Formula, Case, Theory, Remark, Charge state of lowest formation energy with EF at the VBM of In2O3 in the bixbyite structure [e], Charge state of lowest formation energy with EF at the CBM of In2O3 in the bixbyite structure [e]
an O vacancy with added 2 H near the interface of amorphous Al2O3 on bixbyite In2O3(001), 1.2 Å into the amorphous Al2O3 from interface 1, TASK, one site in one model; shallow levels aren't counted; the passivant doesn't stay bonded at the defect; includes a wider rearrangement of the stack; its depth differs with its charge, 4, 2